First-principles data

We ran PET-OMat-S (machine-learned potential) on indium aluminum antimonide (InAl$_{6}$Sb$_{7}$) (R3m, #160) and found that its elastic constant C44 is 22.77 GPa, its Poisson's ratio (Hill average) is 0.267, its Vickers hardness (empirical estimate) is 3.866 GPa, its longitudinal speed of sound in a polycrystal is 4.322 km/s, its transverse speed of sound in a polycrystal is 2.437 km/s and its elastic Debye temperature is 256.7 K.
When PdNi (P-6m2) is calculated with EAM (force field), the elastic constant C44 is 34.74 GPa, the Poisson's ratio (Hill average) is 0.363, the longitudinal speed of sound in a polycrystal is 4.541 km/s, the transverse speed of sound in a polycrystal is 2.103 km/s and the elastic Debye temperature is 298.0 K.
When In$_{4}$PAs$_{3}$ (I-42m, #121) is calculated with PET-OMat-S (machine-learned potential), the elastic constant C44 is 36.36 GPa.
We ran PET-MAD-S 1.6 (machine-learned potential) on InAl2AsSb2 (I-4m2) and found that its elastic constant C44 is 35.71 GPa.
We ran GGA-PBE on Cu (Fm-3m) and found that its elastic constant C44 is 79.14 GPa, its Poisson's ratio (Hill average) is 0.338, its longitudinal speed of sound in a polycrystal is 4.869 km/s, its transverse speed of sound in a polycrystal is 2.409 km/s and its elastic Debye temperature is 352.0 K. Measurements on Cu (Fm-3m) find a C44 of 75 GPa (from elastic measurements), a Poisson's ratio of 0.34 (fcc, 298 K), a longitudinal speed of sound of 4760 m/s (fcc), a transverse speed of sound of 2320 m/s (A1 (fcc)) and a Debye temperature of 342 K (from elastic constants).
We ran r²SCAN on half-Heusler TaFeSb (F-43m) and found that its elastic constant C44 is 82.77 GPa, its Poisson's ratio (Hill average) is 0.278, its longitudinal speed of sound in a polycrystal is 5.265 km/s, its transverse speed of sound in a polycrystal is 2.919 km/s and its elastic Debye temperature is 374.4 K.
We ran AM05 on full-Heusler Pd$_{2}$LiGe and found that its elastic constant C44 is 78.07 GPa and its Poisson's ratio (Hill average) is 0.394.
We ran PET-OMat-S (machine-learned potential) on Ni$_{2}$PCl (P3m1, #156) and found that its elastic constant C44 is 16.86 GPa, its Poisson's ratio (Hill average) is 0.384, its longitudinal speed of sound in a polycrystal is 4.305 km/s, its transverse speed of sound in a polycrystal is 1.870 km/s and its elastic Debye temperature is 250.2 K.